HSE06 on r2SCAN geometries run on InGaZnO4 (amorphous, low density, 5.53 g/cm³), Ga atom (bonded to 4 O at 1.80 to 1.96 Å), no defects, quench #3 (remark: such values missed their lab check; a learned potential made the glass) finished: ⁷¹Ga quadrupolar coupling constant C_Q = 18.3 MHz
r2SCAN+rVV10 run on polar orthorhombic (Pca21) HfO2 with Al on 12.5% of the cation sites and Nb on 12.5% of the cation sites, stress-free, one quasi-random Hf24Al4Nb4O64 cell finished: ECN(O) = 3.1, average length of bonds to O = 2.071 angstrom
rev-vdW-DF2//r2SCAN+rVV10 run on GaF3(01-12) at its fivefold site, ligand transfer F* + BCl3 → Cl* + BFCl2, which hands Cl to a top Ga atom (originally bonded to 5 F), 2.01 nm² cell (remark: not checked against measurements) finished: E_ads before reaction (negative = bound) = -0.85 eV, energy of the adsorbed product state with respect to the separated reactants = -0.78 eV
PBEsol on HSE06 geometries run on diamond cubic Si, point defect Mn_{Si}, charge -1, spin 2, about Cs symmetry, nucleus: Mn with 4 Si at 2.43 to 2.47 Å, part of the defect and with the most spin (remark: may be spin-contaminated) finished: spin-up minus spin-down electron count in the atom's Voronoi cell = 3.671 electrons
r2SCAN+rVV10 run on one Ga atom on free-standing monolayer h-BN with a divacancy, where it lands (remark: this method missed its lab check) finished: distance from the sheet's mid-plane = 0.01 angstrom
r2SCAN+rVV10 run on methylated amorphous SiO2 with 2.8 Si-CH3/nm² and 1.4 OH/nm² (model of SiOCH), MoO2Cl2 adsorbed on a full inhibitor layer of trimethoxy(propyl)silane (bound by Si(nPr)(OMe)3 + H* → SiC5H13O2* + CH4O; 0.7 per nm²), 1.45 nm² surface unit cell (remark: not checked against measurements; one patch of a glass that a learned potential made; the slab may have a lower form) finished: energy of molecular adsorption, with negative values meaning bound = -0.58 eV
r2SCAN+rVV10 run on 180° ferroelectric domain wall parallel to (010) in the polar orthorhombic (Pca2_1) phase of Hf0.889La0.056Ta0.056O2, tetragonal pattern uninterrupted at the wall, in-register polar layers, 216-site random-alloy model, one configuration only (remark: not checked against measurements) finished: mean barrier for the wall to move one step, held flat (with oxygen staying in its cation tetrahedron) = 90 mJ/m²
r²SCAN run on cubic CeO2, point defect Cr_{i} (remark: a lower state may be missing) finished: unpaired electron number in the q = +6 state = 0.0, unpaired electron number in the q = +5 state = 1, unpaired electron number in the q = +4 state = 2, unpaired electron number in the q = +3 state = 3, unpaired electron number in the q = +2 state = 0.0, local magnetic moment on the Cr atom in charge state +5, within its PAW sphere = 0.94 μB